crystal; case; functional; H-C Mayer bond order (bond formed by the reaction); H–O distance (bond formed in the reaction) [Å]; H-O Mayer bond order (bond formed by the reaction)
reactant complex of the gas-phase reaction Hf(CH3)2Cp2 + HOSiH2OSiH2OH → Hf(OSiH2OSiH2OH)(CH3)2Cp + CpH; "singlet; path: direct proton transfer from the second OH; second reactant: a molecular model of a pair of neighbouring silanols; surface modeled: silica"; ωB97X-D3(BJ); 0.00; 2.07; 0.04